Computed values

[r2SCAN] Gd2AgAu2 (I4mm): shear modulus = 30 GPa, Young's modulus = 80 GPa
[r2SCAN] skutterudite CeFe4As12, NM calculation: shear modulus = 104 GPa, Young's modulus = 247 GPa
[PBE] V3S4 (C2/m): shear modulus = 70.3 GPa, Young's modulus = 170 GPa
[r2SCAN] YCu2 (Imma): shear modulus = 19 GPa, Young's modulus = 53 GPa
[r2SCAN+rVV10] Na2B3 (I4/mmm): shear modulus = 50 GPa, Young's modulus = 114 GPa
[r2SCAN+rVV10] Cs3RbO2 (R-3m): shear modulus = 6 GPa, Young's modulus = 16 GPa
[r2SCAN] MnGe2 (I4/mcm): shear modulus = 65.7 GPa, Young's modulus = 158 GPa
[PBE] Zr2Re3Ru (P6_3/mmc): shear modulus = 69.6 GPa, Young's modulus = 191 GPa
[r2SCAN+U] A-site-ordered perovskite CeCu3Cr4O12: shear modulus = 116 GPa, Young's modulus = 297 GPa
[r2SCAN] Ag5PS4Cl2 (Amm2): shear modulus = 9 GPa, Young's modulus = 26 GPa
[r2SCAN] YbNiC2 (Cc), NM calculation: shear modulus = 81 GPa, Young's modulus = 205 GPa
[r2SCAN] fluorite-type NbH2 (Fm-3m): shear modulus = 82 GPa, Young's modulus = 216 GPa
[r2SCAN+rVV10] PO2 (Cm): shear modulus = 22 GPa, Young's modulus = 57.6 GPa
[r2SCAN] Os2Si (Fm-3m): shear modulus = 25 GPa, Young's modulus = 74 GPa
[r2SCAN] LiEuF3 (Pm-3m): shear modulus = 56.1 GPa, Young's modulus = 139 GPa
[r2SCAN] half-Heusler LiZnAs (F-43m): shear modulus = 36.3 GPa, Young's modulus = 91 GPa
[PBE] CeBe4N4 (I4/m): shear modulus = 127.5 GPa, Young's modulus = 315 GPa
[r2SCAN] Zr2AgB2 (P6_3/mmc): shear modulus = 63 GPa, Young's modulus = 164 GPa
[r2SCAN] Ir3AgZn4 (Im-3m): shear modulus = 81.7 GPa, Young's modulus = 216 GPa
[PBE] CoGeAsO6 (P4_2nm), NM calculation: shear modulus = 120 GPa, Young's modulus = 302 GPa
[r2SCAN] KCuAs (P6_3/mmc): shear modulus = 19 GPa, Young's modulus = 49 GPa
[r2SCAN] SrTiSiO5 (C2/c): shear modulus = 61 GPa, Young's modulus = 159 GPa
[r2SCAN] CdRh2SnSe4 (P2/m), NM calculation: shear modulus = 28 GPa, Young's modulus = 76 GPa
[r2SCAN+rVV10] NaBeN (Cmce): shear modulus = 41 GPa, Young's modulus = 105 GPa
[r2SCAN+rVV10] USbTe (P4/nmm): shear modulus = 41 GPa, Young's modulus = 102 GPa
[r2SCAN] LuNiAs (P63/mmc): shear modulus = 63 GPa, Young's modulus = 162 GPa
[r2SCAN] Sc3Ni2Al3Ge (P-6): shear modulus = 61 GPa, Young's modulus = 155 GPa
[r2SCAN] Ce2MnN3 (Immm): shear modulus = 105 GPa, Young's modulus = 258 GPa
[PBE] β-NaAlO2: shear modulus = 44.5 GPa, Young's modulus = 112 GPa
[r2SCAN] Ta4NiB4H (Immm): shear modulus = 188 GPa, Young's modulus = 463 GPa
[r2SCAN] YThN2 (I4_1/amd): shear modulus = 101 GPa, Young's modulus = 254 GPa
[r2SCAN] LaIrGe (Pnma), NM calculation: shear modulus = 57 GPa, Young's modulus = 146 GPa